Zr6Co4AgAu (I4/mmm)
functional: HSE
computed bandgap energy: 0.00 eV

stannite Cu<sub>2</sub>MnGeSe<sub>4</sub>, Ag incorporated on the Cu sublattice, 1 of 8 replaced
functional: GGA-PBEsol
N(E) within ~0.4 eV of E<sub>F</sub>: 0.227 states/eV per atom
spin polarisation of the electronic states near the Fermi level: 13.13 %
net magnetic moment of the simulation cell (spin only): 19.01 μ_B
maximum site-projected spin moment: 4.038 μ_B

yttrium disilicide, (10-11)-oriented slab, with a thickness of about 8 Å
functional: HSE
computed bandgap energy: 0.00 eV

Mn3FeSn2F12 (C2)
functional: GGA-PBEsol
V/N: 14.7 Å³/atom

YCuSi (P63/mmc), Al substituting for Si, 1 in 8
functional: GGA-PBEsol
substitutional energy: 1.13 eV

lead tin mercury telluride (PbSn<sub>2</sub>HgTe<sub>4</sub>) (P2/m), In incorporated on the Sn sublattice (site 2 of 2), doped with 25% indium
functional: optPBE-vdW
N(E) within ~0.4 eV of E<sub>F</sub>: 0.402 states/eV per atom

yttrium vanadium oxide (YVO<sub>3</sub>) (Pnma), (100) slab, slab thickness = 8.4 Å
functional: r²SCAN
net magnetization: 0.40 Bohr magnetons per atom

intermetallic YU<sub>3</sub>Bi<sub>4</sub> (Pm-3m)
functional: DFT-LDA
N(E) within ~0.4 eV of E<sub>F</sub>: 2.869 states/eV per atom
spin polarisation of the electronic states near the Fermi level: 83.80 %
Voigt–Reuss–Hill shear modulus: 29.21 GPa
Hill-averaged Young's modulus: 77.54 GPa
maximum site-projected spin moment: 2.285 μ_B
energy relative to the composition-weighted average of UBi and YBi in their Fm-3m forms: 5.046 meV/atom